Calculated properties

La₂O₃ (0001) (hexagonal, hydroxylated, 10.0 OH/nm²), reaction O-H* + HfCl4 → O-HfCl3* + HCl (first ligand exchange), periodic surface cell, 1.20 nm²; rev-vdW-DF2//r2SCAN+rVV10 (remark: r2SCAN+rVV10 missed its lab check on barriers; a higher saddle may lie on the way; a lower path may exist; other bonds change too; the saddle may be that of another motion); barrier height referenced to the adsorbed state 1.81 eV; transition-state energy relative to the separated reactants -1.65 eV; reverse barrier relative to an intermediate state 1.74 eV
clean Rh(111) surface, C atom (in C6H5CoO; bonded to H, 2 C and Co; one of 5 alike) of the adsorbed product of the step CoCp(CO)2 → Co(C5H5)(CO)* + CO*, adsorption density 1.01 nm⁻²; PBEsol ΔSCF on r2SCAN+rVV10 geometries (remark: its lab check passed, but had no case like this; the product may have lower forms; a charge-transfer final state, so the main line may lie higher); C 1s binding energy (referenced to the Fermi level, calibrated to one measured line) 284.31 eV
bare Mo(110), reaction Mo(NtBu)2(NMe2)2 → Mo(NtBu)2(NMe2)* + NMe2* (Mo(NtBu)2(NMe2)2 = bis(tert-butylimido)bis(dimethylamido)molybdenum) at a full inhibitor layer of acetylacetone (enol) (bound by Hacac → C5H7O2* + ½ H2; 3.3 per nm²), less one molecule per cell,, 1.54 nm² cell, gas at 10 Pa; transition-state theory on optB88-vdW//r2SCAN+rVV10 (remark: not checked against measurements; a product has no bond to the surface, and might desorb; with estimated vibrations); log10(k_−1/s⁻¹) for the reverse step at 250 °C 0.1
the gas-phase ion-pair formation e⁻ + GaOI → GaI⁺ + O⁻ + e⁻; B2GP-PLYP-D3(BJ)//ωB97X-D3(BJ) (remark: not checked against measurements); minimum energy thermochemically required for the reaction at 0 K 10.96 eV
YZnSn2 in P4/nmm, r2SCAN structure; r²SCAN; G/A (ballistic) across (001) 0.361 ×10¹⁵ S/m²; G/A (ballistic) across (100) 0.565 ×10¹⁵ S/m²; G/A (ballistic) across (110) 0.516 ×10¹⁵ S/m²; G/A (ballistic) across (101) 0.541 ×10¹⁵ S/m²; G/A (ballistic) across (111) 0.507 ×10¹⁵ S/m²
gaseous SiF3I; ωB97X-D3(BJ); dipole moment 1.22 D
gaseous SnFCl2, name: dichlorofluorotin; binary-encounter-Bethe (BEB) theory on Hartree-Fock orbitals with an ωB97M-V threshold (remark: not checked against measurements); electron-impact total ionization cross section (TICS) at 12 eV 0.162 Å²; electron-impact total ionization cross section (TICS) at 15 eV 0.974 Å²; electron-impact total ionization cross section (TICS) at 20 eV 3.30 Å²; electron-impact total ionization cross section (TICS) at 30 eV 6.60 Å²; electron-impact total ionization cross section (TICS) at 50 eV 9.33 Å²; electron-impact total ionization cross section (TICS) at 70 eV 9.93 Å²
reaction TiCpNCl2* + H* → TiCpNCl* + HCl* on N/Ti-terminated TiN(100); optB88-vdW//rev-vdW-DF2 (remark: the same calculation in rev-vdW-DF2 missed its lab check; a lower minimum lies just before the saddle; probably too high; only an estimate, as no saddle converged; a reactant or product has no intact minimum); E_act vs. separately adsorbed reactants 2.22 eV